compound; case; theory; remark; defect-induced initial-state Si 2p binding-energy shift for one atom 3.3 Å from the defect center (lower-valued of 2 site types at that distance) [eV]; change in Si 2p binding energy on introducing the defect (initial-state model, single atom, higher in value of 2 kinds of site 3.3 Å from the defect centre) [eV]; mean initial-state Si 2p core-level shift (CLS) in binding energy due to the defect for 2 atoms at 3.5 Å from its centre [eV]; initial-state shift in the 2p binding energy of one silicon atom caused by the defect centered 3.6 Å away [eV]; initial-state shift in the 1s binding energy of one oxygen atom caused by the defect centered 3.6 Å away [eV]; initial-state shift in the 1s binding energy of one oxygen atom caused by the defect centered 3.7 Å away [eV]
SiO₂ on (001) silicon; "Si dangling bond (backed by three Si, a model of the Pb1 centre) with added NH2 (charge 0; 0.6 Å into the amorphous SiO2 from the interface; nearest its centre are N at 0.3 Å, H at 1.1 Å and H at 1.1 Å) in a stack"; PBEsol on HSE06 geometries; "atoms' shifts narrowly missed their lab check; one small model of the interface"; -0.14; -0.08; 0.07; 0.08; -0.02; 0.10